Hg3BeSe4 (I-42m, tetragonal) (temperature: 300) was studied in Boltzmann equation in the hybrid HSE06, where its average lattice thermal conductivity at 300 K from the Boltzmann transport equation (HSE06) equals 1.03 W/mK, its LTC in the most thermally resistive direction at 300 K from the phonon Boltzmann equation at the HSE06 level equals 0.98 W/mK, its κL anisotropy (max/min) at 300 K from the HSE06 phonon BTE equals 1.07, its mean relative phonon linewidth at 300 K (BTE, HSE06) equals 5.79 % and its proportion of lattice thermal conductivity due to interband phonon tunnelling at 300 K (Boltzmann transport, HSE06) equals 10.94 %.
Within HSE06, Zn2Ti3O8 (P4332) is found to have an enthalpy of formation of -2.71 eV per atom.